Within r²SCAN, Ga2PSb (#160) is found to have a formation enthalpy of -0.29 eV per atom.
Within r2SCAN+rVV10, the strontium yttrium sulfide SrY2S4 (#62) is found to have a formation enthalpy of -2.49 eV per atom.